{"compound": "PbHg4S5", "space_group": "Imm2", "system": "+2% biaxial strain in the (100) plane, other dimensions held", "method": "PBE+D3", "directional harmonic mean hole mass ⟨1/m_h*⟩⁻¹ [m0]": 1.617}
{"compound": "PbBi6S10", "space_group": "R-3m, No. 166", "method": "PBE+D3(BJ)", "directional harmonic mean hole mass ⟨1/m_h*⟩⁻¹ [m0]": 0.354}
{"compound": "Ga3InAlN5", "space_group": "Cm, No. 8", "method": "mBJ", "directional harmonic mean hole mass ⟨1/m_h*⟩⁻¹ [m0]": 0.669}
{"compound": "PbCd3S2Se2", "space_group": "Cm, No. 8", "system": "biaxial ε_∥ = -1%, (100) plane", "method": "PBEsol", "remark": "doubtful", "directional harmonic mean hole mass ⟨1/m_h*⟩⁻¹ [m0]": 0.754}
{"compound": "PbCd2F6", "space_group": "I4/mmm", "method": "PBE", "directional harmonic mean hole mass ⟨1/m_h*⟩⁻¹ [m0]": 3.785}
{"compound": "Mg2CdZn5Se8", "space_group": "R3m, No. 160", "system": "-3% (0001) biaxial strain, out-of-plane dimension fixed", "method": "PBEsol", "directional harmonic mean hole mass ⟨1/m_h*⟩⁻¹ [m0]": 0.429, "strain energy per atom [meV per atom]": 19.01, "mean in-plane stress (negative in compression) [GPa]": -4.460}
{"compound": "cubic BaCl2", "space_group": "Fm-3m, No. 225", "method": "PBE", "directional harmonic mean hole mass ⟨1/m_h*⟩⁻¹ [m0]": 1.266}
{"compound": "Na2SeO3", "space_group": "P321, No. 150", "method": "PBEsol", "directional harmonic mean hole mass ⟨1/m_h*⟩⁻¹ [m0]": 6.293}
{"compound": "SnGeS2", "space_group": "Pmn2_1, No. 31", "method": "LDA", "directional harmonic mean hole mass ⟨1/m_h*⟩⁻¹ [m0]": 0.243, "Hill shear modulus [GPa]": 30.82, "polycrystalline Young's modulus (Hill) [GPa]": 76.97, "ν (Hill average)": 0.249}
{"compound": "In2AlPAs2", "space_group": "Imm2, No. 44", "system": "shear strain of +3% between the [010] and [001] directions", "method": "PBEsol", "directional harmonic mean hole mass ⟨1/m_h*⟩⁻¹ [m0]": 0.112, "strain energy per atom [meV per atom]": 3.034, "shear component of the stress tensor [GPa]": 1.286}
{"compound": "Ba2LaNbO6", "space_group": "C2/m, No. 12", "method": "PBEsol", "remark": "doubtful", "directional harmonic mean hole mass ⟨1/m_h*⟩⁻¹ [m0]": 1.516}
{"compound": "CdZnNb2S7", "space_group": "C2, No. 5", "system": "+1.5% (001) biaxial strain, out-of-plane dimension fixed", "method": "optB88-vdW", "directional harmonic mean hole mass ⟨1/m_h*⟩⁻¹ [m0]": 0.580}
{"compound": "Cd3AlGaSnO8", "space_group": "Cm", "system": "+2% biaxial strain in the (010) plane, other dimensions held", "method": "SCAN", "remark": "doubtful", "directional harmonic mean hole mass ⟨1/m_h*⟩⁻¹ [m0]": 2.629}
{"compound": "GaTe", "system": "freestanding sheet, isotropic in-plane strain of -0.75%", "method": "PBE", "directional harmonic mean hole mass ⟨1/m_h*⟩⁻¹ [m0]": 2.155, "strain energy per atom [meV per atom]": 1.104, "average in-plane stress σ_2D (+ tensile, − compressive) [N/m]": -0.539}
{"compound": "CdMg2ZnO4", "space_group": "Pm, No. 6", "system": "shear strain of +2.25% between the [010] and [001] directions", "method": "PBEsol", "directional harmonic mean hole mass ⟨1/m_h*⟩⁻¹ [m0]": 1.020, "strain energy per atom [meV per atom]": 0.681, "shear component of the stress tensor [GPa]": 0.751}
{"compound": "WMoO4", "space_group": "P-3m1, No. 164", "method": "PBE", "directional harmonic mean hole mass ⟨1/m_h*⟩⁻¹ [m0]": 0.540}
{"compound": "27R-SiC", "measured": "SiC (4H, P63mc): hole mass 1 m_e (density-of-states)", "method": "PBEsol", "directional harmonic mean hole mass ⟨1/m_h*⟩⁻¹ [m0]": 0.622}
{"compound": "BaSrTi2O6", "space_group": "Fm-3m, No. 225", "system": "shear strain of +2.25% between the [001] and [110] directions", "method": "optB88-vdW", "directional harmonic mean hole mass ⟨1/m_h*⟩⁻¹ [m0]": 1.148, "strain energy per atom [meV per atom]": 2.455, "shear component of the stress tensor [GPa]": 2.765}
{"compound": "vacancy-ordered double perovskite Cs2SnCl6", "method": "r²SCAN", "remark": "doubtful", "directional harmonic mean hole mass ⟨1/m_h*⟩⁻¹ [m0]": 1.928}
{"compound": "GaScAl2O6", "space_group": "I-42m, No. 121", "method": "mBJ", "directional harmonic mean hole mass ⟨1/m_h*⟩⁻¹ [m0]": 1.797}
{"compound": "LaBiSc2O6", "space_group": "P-3m1, No. 164", "system": "at the lattice parameters of LaYSc2O6", "method": "PBEsol", "directional harmonic mean hole mass ⟨1/m_h*⟩⁻¹ [m0]": 1.477}
{"compound": "LuIn2GaO6", "space_group": "R3, No. 146", "method": "r²SCAN", "remark": "doubtful", "directional harmonic mean hole mass ⟨1/m_h*⟩⁻¹ [m0]": 4.035}
{"compound": "rutile ZnF2", "space_group": "P4_2/mnm, No. 136", "system": "under uniaxial strain of +3% in the [001] direction", "method": "PBE", "remark": "doubtful", "directional harmonic mean hole mass ⟨1/m_h*⟩⁻¹ [m0]": 3.640}
{"compound": "InAlBN3", "space_group": "P3m1", "method": "PBEsol", "remark": "doubtful", "directional harmonic mean hole mass ⟨1/m_h*⟩⁻¹ [m0]": 0.540}
{"compound": "Hf2ZrTiO8", "space_group": "Cm, No. 8", "method": "GLLB-SC", "remark": "doubtful", "directional harmonic mean hole mass ⟨1/m_h*⟩⁻¹ [m0]": 3.741}
{"compound": "InGaO3", "space_group": "R32", "system": "-1% biaxial strain in the (0001) plane", "method": "PBEsol", "remark": "doubtful", "directional harmonic mean hole mass ⟨1/m_h*⟩⁻¹ [m0]": 2.173}
{"compound": "In3AlN4", "space_group": "Cmmm", "method": "PW91", "remark": "doubtful", "directional harmonic mean hole mass ⟨1/m_h*⟩⁻¹ [m0]": 0.464}
{"compound": "PbTe", "space_group": "P6_3/mmc, No. 194", "measured": "PbTe (Fm-3m): hole mass 0.2 m_e (overall value)", "method": "PBEsol", "directional harmonic mean hole mass ⟨1/m_h*⟩⁻¹ [m0]": 0.181}
{"compound": "Hf2SiN4", "space_group": "Cc", "method": "AM05", "directional harmonic mean hole mass ⟨1/m_h*⟩⁻¹ [m0]": 2.059}
{"compound": "Ag4SSe", "space_group": "Amm2, No. 38", "method": "PW91", "directional harmonic mean hole mass ⟨1/m_h*⟩⁻¹ [m0]": 0.412}
{"compound": "YLuTa2O8", "space_group": "C2", "system": "+1.2% biaxial strain in the (001) plane", "method": "mBJ", "directional harmonic mean hole mass ⟨1/m_h*⟩⁻¹ [m0]": 2.323}
{"compound": "MgCdZnO3", "space_group": "P3m1", "system": "+1.5% uniaxial strain along [1-100], other dimensions held", "method": "GLLB-SC", "remark": "doubtful", "directional harmonic mean hole mass ⟨1/m_h*⟩⁻¹ [m0]": 1.256}